Computed values

r2SCAN predicts that CaIr$_4$Ga$_6$ (space group No. 121) has a L* of 74, a CIELAB a* of 0.00, a b* coordinate in CIELAB colour space of 8 and a CIELAB chroma of 8. r2SCAN predicts that ZrAu (space group No. 129) has a Zr 4d projected DOS at the Fermi level (states/eV per Zr atom) of 0.65 and an Au 5d projected DOS at the Fermi level (states/eV per Au atom) of 0.048. r²SCAN+rVV10 predicts that Li$_3$Tl$_3$ZnBr$_8$ (space group No. 166) has an electron effective mass in the ab plane of 0.47 m₀ and a m$_e$*[001] of 0.39 m₀. r2SCAN predicts that potassium hexahydroxostannate (space group No. 148) has a hole effective mass m$_h$* in the (001) plane of 8.8 m₀ and an effective hole mass along the crystallographic c axis of 4.1 m₀. r2SCAN gives SmPS$_4$ (space group No. 142) an elastic stiffness constant C$_{11}$ of 63.9 GPa, an elastic stiffness constant C$_{12}$ of 28.2 GPa, an elastic stiffness constant C$_{13}$ of 27.2 GPa, an elastic stiffness constant C$_{33}$ of 93.3 GPa, an elastic stiffness constant C$_{44}$ of 24.9 GPa and an elastic stiffness constant C$_{66}$ of 21.2 GPa. r2SCAN predicts that Ca2Au4Zn3Sn (space group P-4m2) has a bulk modulus of 77 GPa. HSE06 predicts that SnPO$_4$ (space group No. 14) has a theoretical bandgap of 4.78 eV. r2SCAN predicts that Yb$_2$Os$_2$O$_7$ (space group No. 74) has an Yb-site μ$_{spin}$ magnitude (incl. SOC) of 0.57 μ_B and a total spin magnetic moment with spin-orbit coupling of 1.65 μB per formula unit. r2SCAN gives Sc6GaP2S3 (space group C2/m) a bare intraband plasma frequency ħω_p of 3.33 eV, a minimum unscreened ħω_p over polarizations of 3.10 eV, an energy of the lowest-lying plasmon of 18.16 eV, a solar absorptance at zero transmittance of 55 %, a luminous transmittance of a 10 nm thick film of 44 % and a width of the hyperbolic region of 0.00 eV. r²SCAN+rVV10 gives BiIn$_2$SnTe$_4$ (space group No. 10) a real part of the dielectric function at 633 nm of -11 and an Im(ε) at 633 nm of 39. r²SCAN+U predicts that CrTa2O5N (space group Pc) has a net magnetic moment μ of 0.00 Bohr magnetons per atom. r²SCAN+SOC gives Ba$_8$Sb$_5$Cl (space group No. 82) a SOC-corrected r2SCAN band gap of 1.04 eV. r2SCAN gives Zn20Rh2U (space group Fd-3m) a D(E$_F$) with spin-orbit interaction of 0.31 per eV per atom. r2SCAN gives Sc3Au4Zn2In2 (space group P-3m1) a width of the hyperbolic region of 0.00 eV and a mean interband ε″ (800–2500 nm) of 41. r²SCAN+rVV10 predicts that Ba$_4$AgAl (space group No. 123) has a volume per atom of 43.8 Å³ per atom. r²SCAN+U gives MgMnF$_6$ (space group No. 148) a density of states effective mass for electrons of 6.8 m₀, a N$_C$ (300 K) of 4.4e+20 cm⁻³, an energy difference from the first conduction band to the next with the same spin of 0.12 eV, an energy separation to the opposite-spin conduction band minimum of 0.79 eV, an effective mass of a hole (m*$_h$) of 4.9 m₀ and a density-of-states mass m$_d$* for holes of 6.7 m₀.